Calculated properties

nickel monoaluminide (110) with a lanthanum oxychloride (001) overlayer; r2SCAN+rVV10 (remark: an idealized interface; this method failed its lab check); inverse interface capacitance 1/Ci (ions relaxed) 2.9 m²/F; ΔEOT (relaxed ions) 1.0 Å
ruthenium aluminide (111) with an yttrium oxyfluoride (0001) overlayer; r2SCAN+rVV10 (remark: an idealized interface; this method failed its lab check); inverse interface capacitance 1/Ci (ions relaxed) 0.4 m²/F; ΔEOT (relaxed ions) 0.1 Å